compound  symmetry  case  theory  remark  result
InGaZnO$_4$  #10  pair made of O-site F and Zn-site Li, no cation disorder, O site with first shell of 3 In + 1 Zn at mean distance 2.12 Å, net spin moment 2 μB in charge state +2 and 1 μB in charge state +1  HISS  this method missed its lab check  E(1+/2+) - E$_{VBM}$ 0.43 eV; E$_{CBM}$ - E(1+/2+) 3.61 eV
AlAs (space group F-43m) doped with 6.8×10²⁰ cm⁻³ Te occupying 3.12% of the As sublattice  -  periodic dopants in charge state q = 0, undoped lattice parameters from r2SCAN, w/o SOC  DFT (r2SCAN)  not checked against measurements  number of free electrons per dopant atom 1